{"compound": "AlMn₈Ti₃", "space_group": "P3m1, #156", "method": "r2SCAN", "bulk modulus [GPa]": 75}
{"compound": "Ca₃Sr₃Ba₂", "space_group": "Pmmm, #47", "method": "r2SCAN", "bulk modulus [GPa]": 12}
{"compound": "SnAgMg₆", "space_group": "P4/mmm, #123", "method": "r2SCAN", "bulk modulus [GPa]": 49}
{"compound": "VPd9Au2", "space_group": "P4/mmm", "method": "r2SCAN", "bulk modulus [GPa]": 177}
{"compound": "Pb₃Na", "space_group": "Pm-3m, #221", "method": "r2SCAN", "bulk modulus [GPa]": 37}
{"compound": "Ca₃C₃S", "space_group": "Cm, #8", "method": "r2SCAN", "bulk modulus [GPa]": 59}
{"compound": "Au₅GeBi", "space_group": "P4/mmm, #123", "method": "r2SCAN", "bulk modulus [GPa]": 102}
{"compound": "Pt₅Pd₃", "space_group": "R-3m, #166", "method": "r2SCAN", "bulk modulus [GPa]": 235}
{"compound": "ZnMn3(P2O7)2", "space_group": "P21/c", "method": "r2SCAN+U", "bulk modulus [GPa]": 92}
{"compound": "ZnRhRuTa", "space_group": "F-43m, #216", "method": "r2SCAN", "bulk modulus [GPa]": 247}
{"compound": "Cu₂YSr₂TlO₇", "space_group": "P4/mmm, #123", "method": "r2SCAN", "bulk modulus [GPa]": 131}
{"compound": "CuBaSi₂P₃", "space_group": "P2₁/m, #11", "method": "r2SCAN", "bulk modulus [GPa]": 42}